{"formula": "Li2ZrTeO6", "sg": "R3", "xc": "G₀W₀@r²SCAN, before the exciton", "calculated G0W0 band gap without excitonic effects [eV]": 5.63}
{"formula": "Mg2LiNaAs2", "sg": "P4/nmm", "xc": "r²SCAN+rVV10", "E_f [eV/atom]": -0.82}
{"formula": "Zr2ScO5Br", "sg": "P21/m", "xc": "HSE06+D3", "cell volume per atom [Å^3/atom]": 13.8}
{"formula": "1H-CaAlSi", "sg": "P-6m2", "xc": "r2SCAN meta-GGA", "E_f [eV/atom]": -0.45}
{"formula": "Os2CsB2", "sg": "I4/mmm", "case": "wavelength: 633, thickness: 10", "xc": "r²SCAN, for the best-conducting or the mean polarisation", "energy of the lowest-lying plasmon mode for the most conducting or the mean polarization [eV]": 1.25}
{"formula": "KPb2SbTe4", "sg": "R-3m", "xc": "r²SCAN+rVV10", "calculated band gap [eV]": 0.69}
{"formula": "Hg2SrO2", "sg": "C2/m", "xc": "r²SCAN+rVV10", "cell volume per atom [Å^3/atom]": 19.5}
{"formula": "PbZrO3", "sg": "R3c", "xc": "r2SCAN meta-GGA", "density [g/cc]": 7.89, "E_hull (compound itself excluded from the hull) [meV atom⁻¹]": 33, "atomisation energy per atom [eV/atom]": 6.12, "measured": "PbZrO3 (Pbam): density = 8.3 g/cm³"}
{"formula": "SrTeI", "sg": "P21/c", "xc": "r²SCAN+rVV10", "E_f [eV/atom]": -1.64}
{"formula": "ordered Sr0.5Ca0.5Si2", "sg": "P-3m1", "xc": "r2SCAN meta-GGA", "density [g/cc]": 2.96, "E_hull (compound itself excluded from the hull) [meV atom⁻¹]": 16, "atomisation energy per atom [eV/atom]": 4.17, "DOS at EF [per eV per atom]": 0.17}
{"formula": "PdRbPS4", "sg": "I4/mcm", "xc": "r²SCAN+rVV10", "remark": "without LO-TO splitting", "top zone-centre optical mode [cm⁻¹]": 588}
{"formula": "HfN6", "sg": "P63/m", "xc": "r2SCAN meta-GGA", "smallest principal value of ħω_p [eV]": 1.92, "solar absorptivity of a planar surface [%]": 54, "LSPR quality factor −ε′/ε″ (λ = 800 nm)": 0.45, "power reflection coefficient at 800 nm [%]": 55, "light transmittance τv of a layer of thickness 10 nm under daylight illumination [%]": 51, "polarization contrast in reflectance at 800 nm [points]": 8}